Formula & Space group & Method & Remark & Volume [Å³/atom] \\
\hline
Zr6Al2InN3 & Cmcm & DFT-PBEsol & - & 16.4 \\
Ta2W3S8Se2 & Cm & r2SCAN+D3(BJ) & - & 19.0 \\
FrPbBi & Imm2 & DFT (r2SCAN) & - & 45.9 \\
SrMg5In2 & Immm & r2SCAN+D3(BJ) & - & 26.1 \\
SrAgO2 & C2/m & DFT (r2SCAN) & - & 15.4 \\
Ba4Sr4SiGe3 & P-43m & PET-MAD-S 1.6 (machine-learned potential) & - & 39.8 \\
InGa5Bi6 & C2/m & DFT-PBEsol & - & 25.6 \\
RuCo2Ni2 & C2/m & DFT (r2SCAN) & - & 11.3 \\
Mo2WPt6Cu3 & Cmmm & PET-OMat-S (machine-learned potential) & - & 14.6 \\
Tl3Al3Se4Te2 & Cm & PET-OMAD-S+D3(BJ) (machine-learned potential) & - & 27.7 \\
In3GaAs2Sb2 & Fmm2 & DFT-PBEsol & - & 29.8 \\
Pd11PtAl4 & Amm2 & EAM (force field) & doubtful & 15.1 \\